Computed values

crystal, symmetry, system, theory, remark, highest phonon wavenumber at q = 0 (without LO–TO splitting) [cm⁻¹]
mercury tin zinc selenide (HgSnZnSe3), No. 156, -, PET-OMat-S (machine-learned potential), without LO-TO splitting, 159
NbZn2 intermetallic, No. 139, -, DFT (LDA), without LO-TO splitting, 235
Sc4MgZnGa2 intermetallic, No. 123, -, SevenNet-0 (machine-learned potential), without LO-TO splitting, 208
WAg intermetallic, No. 221, at 3 GPa, EAM (force field), without LO-TO splitting, 197
Cs2SrZn2S4, C2/m, -, PET-MAD-S 1.6 (machine-learned potential), without LO-TO splitting, 312
vanadium iron carbide (V2FeC2), No. 36, -, SevenNet-l3i5 (machine-learned potential), without LO-TO splitting, 677
Nb3Al4 intermetallic, No. 139, -, PET-OMat-S (machine-learned potential), without LO-TO splitting, 300
MgHfO3 (magnesium hafnate), No. 99, -, DFT-PBEsol, without LO-TO splitting, 654
Mn2CrGeS6, No. 146, -, MACE-MPA-0 (machine-learned potential), without LO-TO splitting, 280
Ru5Co2Ni5, C2/m, -, PET-OMat-S (machine-learned potential), without LO-TO splitting, 269
TaNb2Mo4 intermetallic, No. 160, -, PET-OMAD-S (machine-learned potential), without LO-TO splitting, 229
potassium cadmium titanium oxide (K2CdTiO4), No. 82, -, DFT-PBEsol, without LO-TO splitting, 747
Co4PtMn3 intermetallic, No. 160, -, MACE-MPA-0 (machine-learned potential), without LO-TO splitting, 227
Ti3SbO2, P-3m1, -, HISS, without LO-TO splitting, 476
CsK3S2, P-4m2, -, vdW-DF-C09, without LO-TO splitting, 193
TiPt2Al5 intermetallic, No. 139, -, MACE-MPA-0 (machine-learned potential), without LO-TO splitting, 317
CaRh3Si2, P6/mmm, -, DFT-HSE06, without LO-TO splitting, 422
BaLiPt intermetallic, No. 129, -, PET-MAD-S 1.6 (machine-learned potential), without LO-TO splitting, 367
potassium nickel telluride (KNi2Te2), No. 139, -, DFT (LDA), without LO-TO splitting, 227
barium calcium manganese arsenide (BaCaMn4As4), No. 6, -, PET-OMat-S (machine-learned potential), not the ground state; without LO-TO splitting, 268
NaH6PO6, No. 19, -, DFT-PBEsol, without LO-TO splitting, 3546
Ta4VMn5 intermetallic, No. 123, -, DFT-PBEsol, without LO-TO splitting, 342
CdMg3S3Te, No. 160, -, PET-OMat-S (machine-learned potential), without LO-TO splitting, 305
ScSiO, R-3m, -, MACE-MPA-0 (machine-learned potential), without LO-TO splitting, 358